First-principles data

Calculations on AlCl/θ-CuAl₂(101) (Al/Cu-terminated) (in-plane cell area 1.41 nm²) with RPBE//rev-vdW-DF2 (remark: not checked against measurements; lies above a mixture of thinner and denser layers in rev-vdW-DF2) yield a mean adsorption energy per adsorbate (negative if bound) (2.8 per nm²) of -1.64 eV.

Calculations on an adlayer of chd on Al/Ru-terminated RuAl(110) (1.77 nm² cell, chd: 1,3-cyclohexadiene) with rev-vdW-DF2 (remark: not checked against measurements) yield a mean adsorption energy per adsorbate (negative if bound) (0.6 per nm²) of -2.12 eV, a mean adsorption energy per adsorbate (negative if bound) (1.1 per nm²) of -2.16 eV, a mean adsorption energy per adsorbate (negative if bound) (1.7 per nm²) of -2.15 eV, a mean adsorption energy per adsorbate (negative if bound) (2.3 per nm²) of -2.16 eV, a mean adsorption energy per adsorbate (negative if bound) (3.4 per nm²) of -1.49 eV and a mean adsorption energy per adsorbate (negative if bound) (3.9 per nm²) of -1.29 eV.

Calculations on cyclohexa-1,3-diene on the Ir(100) surface (1.86 nm² cell, chd: 1,3-cyclohexadiene) with r2SCAN+rVV10//rev-vdW-DF2 (remark: not checked against measurements; a forced packing, past saturation) yield a mean adsorption energy per adsorbate (negative if bound) (3.2 per nm²) of -2.55 eV and a mean adsorption energy per adsorbate (negative if bound) (4.3 per nm²) of -1.62 eV.

With r2SCAN+rVV10//rev-vdW-DF2, we obtain for a COD overlayer on Rh(100) (1.82 nm² cell, cod: 1,5-cyclooctadiene) (remark: not checked against measurements) a mean adsorption energy per adsorbate (negative if bound) (0.6 per nm²) of -2.84 eV, a mean adsorption energy per adsorbate (negative if bound) (1.1 per nm²) of -2.80 eV, a mean adsorption energy per adsorbate (negative if bound) (1.7 per nm²) of -2.67 eV, a mean adsorption energy per adsorbate (negative if bound) (2.2 per nm²) of -2.57 eV, a mean adsorption energy per adsorbate (negative if bound) (2.8 per nm²) of -2.22 eV and a mean adsorption energy per adsorbate (negative if bound) (3.9 per nm²) of -1.65 eV.

With RPBE//rev-vdW-DF2, we obtain for an adlayer of vtms on Al/Cu-terminated η2-CuAl(001) (axes b < c < a) (1.23 nm² cell, vtms: vinyltrimethylsilane, SiC5H12) (remark: not checked against measurements; the surface itself rearranges; a forced packing, past saturation) a mean adsorption energy per adsorbate (negative if bound) (4.1 per nm²) of 1.73 eV.